Calculated properties

a-InGaZnO₄ (cooling rate 3 K/ps), O atom (neighbours Ga at 1.83 Å (which has 4 O), Zn at 1.89 Å (3 O), Zn at 1.97 Å (4 O); 2.54 Å from the defect) at an O vacancy holding one H (charge -1; as H on metal; the missing O was bonded to 1 Ga and 2 Zn; nearest metals Ga at 1.8 Å, Zn at 2.0 Å, Zn at 2.7 Å, Ga at 3.0 Å and Ga at 3.3 Å)
functional: DFT-r2SCAN
remark: not checked against measurements; a learned potential made the glass; metals trap two of the electrons, and in HSE06 such forms are almost never as stable as charge +1; includes a lasting rearrangement of the glass; without the cell's charged background, about 0.2 eV higher per unit of positive charge; with the core hole its sign may differ
initial-state O 1s binding-energy shift (relative to its element's mean in the defect-free film): -0.38 eV
initial-state O 1s binding-energy shift (relative to the same atom without the defect): -1.09 eV

SiO₂(101) (α-cristobalite, single SiOH: 4.9 nm⁻²), C atom (in C6H18HfN3; bonded to 2 H, N and C; one of 2 alike) of the adsorbed product of the step O-Hf(NEtMe)3* + NH3 → O-Hf(NH2)(NEtMe)2* + HNEtMe (earlier: Hf(NEtMe)4 binds at O-H and loses NEtMe as HNEtMe), coverage 0.61 × 10¹⁴ cm⁻²
functional: HSE06 ΔSCF on r²SCAN+rVV10 geometries
remark: not checked against measurements; the product may have lower forms
core-level C 1s binding-energy shift (relative to C bonded to 2 H, N and C in gaseous Hf(NEtMe)4): -0.17 eV